formula, case, theory, remark, (+1/0) charge transition level above the VBM of orthorhombic Hf0.5Zr0.5O2 [eV], thermodynamic (+1/0) charge-state transition level below the CB minimum of orthorhombic-phase Hf0.5Zr0.5O2 [eV], (+1/0) charge transition level above the VBM of amorphous Al2O3 [eV], CTL (+1/0) depth below the a-Al2O3 CBM [eV]
interstitial H near the interface of orthorhombic Hf0.5Zr0.5O2(100) on amorphous Al2O3, "0.2 Å into the orthorhombic Hf0.5Zr0.5O2 from interface 2, bonded to 1 O at charge +1, bonded to 1 Al at charge -1", HSE06 hybrid DFT, "one site in one model; a metastable level; the H stays a proton, with its electrons on the stack's own atoms; this method missed its lab check", 5.05, 0.52, 4.57, 0.87